lithium thiophosphate (I-42m, no. 121) (P = 2.5 GPa) was studied in PBE, where its mean electron effective mass equals 1.07 electron masses.